DFT results

According to PBEsol ΔSCF on r2SCAN+rVV10 geometries, a surface Hf atom (bonded to 6 O, and to N of the adsorbate; 1.9 Å below the adsorbate-free surface's top heavy atom) beside intact adsorbed Hf(NEtMe)4 on hydroxylated ($\bar{1}$11) facet of m-HfO$_2$ bearing 2.3 terminal and 2.3 bridging OH groups plus 2.3 adsorbed H$_2$O per nm² (coverage 0.76 per nm²) (remark: its lab check passed, but had no case like this; its calibration, in a metal, may not carry over; at best metastable, as a reacted form is lower; a bond of the surface opens; less sure for a transition metal in a compound) has an E$_B$(Hf 4f7/2) (adsorbate-free surface E$_{vac}$ = 0, calibrated to one experimental line) of 20.58 eV.